We ran r2SCAN+D3(BJ) on ordered Sr0.5Ca0.5Bi2O4 (space group Cm) and found that its wavenumber of the lowest-lying optical phonon at the Brillouin zone centre (negative if imaginary) is 33.62 cm-1.
We ran HISS on MgMnC2O6 (space group R-3) and found that its wavenumber of the lowest-lying optical phonon at the Brillouin zone centre (negative if imaginary) is 184.1 cm-1.
When InTa2C (space group R3m) is calculated with r2SCAN meta-GGA, the wavenumber of the lowest-lying optical phonon at the Brillouin zone centre (negative if imaginary) is 80.73 cm-1.
We ran GGA-PBEsol on Ca2Pd3In (space group R-3m) and found that its wavenumber of the lowest-lying optical phonon at the Brillouin zone centre (negative if imaginary) is 76.56 cm-1.